First-principles data

CaMg5Se6 (space group C2/m), -0.8% biaxial strain in the (100) plane by PET-MAD-S 1.6 (machine-learned potential) => strain energy Es 1.182 meV atom⁻¹, average in-plane stress (tensile positive) -1.094 GPa
Li2MnSiSe4 (space group I-4) by PBEsol => heat of formation -0.71 eV/atom
Ir2AgCu3Al2 (space group R3m) by PBEsol => average volume per atom 13.3 Å³ per atom
Mg2ScNbO6 (space group Fm-3m) by LDA => average volume per atom 12.0 Å³ per atom
CsRbZnH4 (space group Cmcm) by PBEsol => aggregate shear-wave velocity VS 1.730 km s⁻¹, Debye temperature from elastic constants 222.7 K
strontium hexafluorogermanate (space group R-3m) by SOGGA => calculated minimum direct band gap 5.585 eV
NaC9H7O7 (space group P-1), -1% uniaxial strain along [001] by r²SCAN (remark: doubtful) => harmonic mean of the directional hole effective masses 2.663 m_e
ZnAc2O4 (space group I4/mmm), +0.5% biaxial strain in the (001) plane by r2SCANh => calculated band gap 2.23 eV